When YZn3 [No. 63] is calculated with r²SCAN, the hyperbolic bandwidth is 0.00 eV and the average interband ε₂ between 800 and 2500 nm is 46. When LaRh3 [No. 166] is calculated with r²SCAN, the hyperbolic bandwidth is 0.00 eV and the average interband ε₂ between 800 and 2500 nm is 54. We ran r²SCAN on AlNiPdZn [No. 99] and found that its hyperbolic bandwidth is 0.00 eV and its average interband ε₂ between 800 and 2500 nm is 18. We ran r²SCAN on Ag3Au2Y2 [No. 65] and found that its hyperbolic bandwidth is 0.00 eV and its average interband ε₂ between 800 and 2500 nm is 29. We ran r²SCAN on Ga6Pd5 [No. 71] and found that its hyperbolic bandwidth is 0.00 eV and its average interband ε₂ between 800 and 2500 nm is 48. We ran r²SCAN on Cu5Ni5Y2 [No. 47] and found that its hyperbolic bandwidth is 0.00 eV and its average interband ε₂ between 800 and 2500 nm is 50. When AlBiMg6 [No. 38] is calculated with r²SCAN, the hyperbolic bandwidth is 0.00 eV and the average interband ε₂ between 800 and 2500 nm is 77. When AgAuLaPd [No. 160] is calculated with r²SCAN, the hyperbolic bandwidth is 0.00 eV and the average interband ε₂ between 800 and 2500 nm is 37. When AgSSc2 [No. 63] is calculated with r²SCAN, the hyperbolic bandwidth is 0.00 eV and the average interband ε₂ between 800 and 2500 nm is 31. We ran r²SCAN on AgSeY2 [No. 63] and found that its hyperbolic bandwidth is 0.00 eV and its average interband ε₂ between 800 and 2500 nm is 32. When GaPdRh2Sc4 [No. 166] is calculated with r²SCAN, the hyperbolic bandwidth is 0.00 eV and the average interband ε₂ between 800 and 2500 nm is 30. When CaLaMg10 [No. 47] is calculated with r²SCAN, the hyperbolic bandwidth is 0.00 eV and the average interband ε₂ between 800 and 2500 nm is 46. We ran r²SCAN on Ag4Ca3In [No. 123] and found that its hyperbolic bandwidth is 0.00 eV and its average interband ε₂ between 800 and 2500 nm is 38. When BaRh2Sb [No. 166] is calculated with r²SCAN+rVV10, the hyperbolic bandwidth is 0.10 eV and the average interband ε₂ between 800 and 2500 nm is 20. We ran r²SCAN on As2NiPdSr [No. 139] and found that its hyperbolic bandwidth is 0.00 eV and its average interband ε₂ between 800 and 2500 nm is 29. When hexagonal Laves phase Be2Fe is calculated with r²SCAN, the hyperbolic bandwidth is 0.00 eV and the average interband ε₂ between 800 and 2500 nm is 36. When AgIn6La [No. 123] is calculated with r²SCAN, the hyperbolic bandwidth is 0.00 eV and the average interband ε₂ between 800 and 2500 nm is 43. When Ca2Ir4AlGe3 [P-4m2] is calculated with r²SCAN, the hyperbolic bandwidth is 0.00 eV and the average interband ε₂ between 800 and 2500 nm is 37. We ran r²SCAN on AuNb2W [No. 65] and found that its hyperbolic bandwidth is 0.00 eV and its average interband ε₂ between 800 and 2500 nm is 42. When FePt3Sc4 [No. 123] is calculated with r²SCAN, the hyperbolic bandwidth is 0.00 eV and the average interband ε₂ between 800 and 2500 nm is 19. When FeNbRh6 [No. 123] is calculated with r²SCAN, the hyperbolic bandwidth is 0.00 eV and the average interband ε₂ between 800 and 2500 nm is 63. When TiSnS2 [P3m1] is calculated with r²SCAN+rVV10, the hyperbolic bandwidth is 0.00 eV and the average interband ε₂ between 800 and 2500 nm is 20. When Ge2LaPdPt [No. 129] is calculated with r²SCAN, the hyperbolic bandwidth is 0.00 eV and the average interband ε₂ between 800 and 2500 nm is 36. When IrLaPdSn2 [No. 129] is calculated with r²SCAN, the hyperbolic bandwidth is 0.00 eV and the average interband ε₂ between 800 and 2500 nm is 37.